Calculated properties

The (10-10) surface of Y2ZrZn3 (P-3m1) (8.4 Å film) was studied in HISS (remark: doubtful: it includes the strain energy of another functional's geometry), where its surface formation energy equals 1.39 J m⁻².